Formula  Symmetry  Case  Theory  Remark  Surface energy [J/m²]
MgVO3  Cmcm  (010) surface  r2SCAN  -  0.88
Ir3Sc4  R-3  (02-21) surface plane  r2SCAN  -  1.60
AlCaLaO4  I4mm  (001) surface plane  r2SCAN  may be polar  1.26
Ag2HgS3SeSi  Cm  (001) surface plane  r2SCAN  -  0.30
AgAu  R-3m  (01-12) surface plane  r2SCAN  -  0.88
AlAsSZn  R3m  (01-18) surface plane  r2SCAN  -  0.71
Mg3MoN4  Pmn21  (010) surface plane  r2SCAN  -  1.22
FeGaMn  Pnma  (102) surface plane  r2SCAN  -  1.76